| Crystal | Symmetry | System | Functional | Lowest optical phonon at the zone centre (negative if imaginary) [cm⁻¹] |
|---|---|---|---|---|
| CdSiP₂ | P-4m2 | at p = 2 GPa | PBE | 76.30 |
| ordered PdAl₀.₇₅Ga₀.₂₅ | R3 | - | PET-MAD-S 1.6 (machine-learned potential) | 112.0 |
| α-cristobalite SiO2 | P41212 | +2.25% shear strain between [110] and [001] | PBEsol | 31.05 |
| IrPt₃Si₄ | Pm | - | SevenNet-l3i5 (machine-learned potential) | -31.89 |
| TiSiO₄ | P321 | - | LDA | -35.29 |
| CsLaCl₄ | R-3m | at p = 4.5 GPa | WC | 47.97 |
| VW₄GeSi₉ | I4mm | - | MACE-MPA-0 (machine-learned potential) | 62.75 |
| GdCuGa₂ | Cmmm | - | PET-OMat-S (machine-learned potential) | 63.99 |